First-principles data

According to PBEsol, a sheet of Sb₂S₃ has an ionization energy of 5.37 eV.

According to HSE06, the (001) surface of Ba2In2O5 (space group C2/m) (5.9 Å film) has an ionization energy of 5.87 eV.

According to sX-LDA, the (001) surface of Sr2SiF8 (space group C2/m) (13.1 Å film) has an ionization energy of 8.38 eV.

According to TASK, a BeCuGaSe₃(010) slab (space group Cm) (5.7-Å-thick slab) has an ionization energy of 5.13 eV.

At the r2SCAN level, an ordered Si₀.₅Sn₀.₅(100) slab (space group Pmna) (8.3 Å film with H-terminated surfaces) shows an ionization energy of 4.70 eV.

According to r2SCAN, an AgInGeO₄(100) slab (space group I4̄) (13.5-Å-thick slab) has an ionization energy of 7.33 eV.

According to r²SCAN+rVV10, the (10-10) surface of AgCuF6 (space group R-3) (4.5 Å film) has an ionization energy of 9.21 eV.

According to PBEsol+D3(BJ), a sheet of CuAsO₂ (space group P1̄) (1-layer) has an ionization energy of 4.61 eV.

At the HSE06 level, a LaSeO₃F(010) slab (space group P2₁/m) (3.7-Å-thick slab) shows an ionization energy of 6.88 eV.

According to HSEsol+SOC, a Ta₂Co₂AlSb(110) slab (space group I4̄2d) (10.2-Å-thick slab) has an ionization energy of 4.45 eV.

At the PBEsol level, the (11-20) surface of MgS2 (space group R-3m) (5.9 Å film) shows an ionization energy of 4.81 eV.

According to HSE06, an Ag₂GeTe₃(010) slab (space group Cc) (13.3-Å-thick slab) has an ionization energy of 5.36 eV.

At the r2SCAN level, a BaBiBO₄(001) slab (space group C2/m) (12.8-Å-thick slab) shows an ionization energy of 5.63 eV.

At the r²SCAN+D3(BJ) level, a Ca₂MgO₃(001) slab (space group Immm) (9.8-Å-thick slab) shows an ionization energy of 3.42 eV.

At the SOGGA level, a sheet of Hf2Ti2SnS10 (space group C2/m) (1 layer) shows an ionization energy of 6.21 eV.

At the r2SCAN level, a (110) film of ordered Cd₀.₅Zn₀.₅S (thickness ≈ 10 Å, indexed as {21-30} in the underlying hexagonal cell, Te substituted for the outermost S) shows an ionization energy of 5.69 eV.